With r2SCAN, we obtain for the recoil ejection of MoBr from the surface of initially bare Mo(110), then modified (added Br: 7.2 per nm²) (kick along the outward normal to the group MoBr as a whole with ligands that it shared with its neighbours, which has 10 Mo-Mo, 1 Mo-Br and 2 Br-Mo bonds to the surface and whose Mo lies 2.07 Å below the highest atom, 0.84 nm² cell at 0 K) a mean d_Mo-Mo to the surface prior to the kick of 2.90 Å, a pre-kick Mo-Br surface-attachment bond length of 2.84 Å, a mean d_Br-Mo to the surface prior to the kick of 2.65 Å, a Mo–Br distance inside the group before the recoil kick of 2.84 Å, a summed Bader atomic charges of the moiety before the momentum kick of -0.30 e and a pre-kick Bader charge of the kicked Mo of 0.20 e.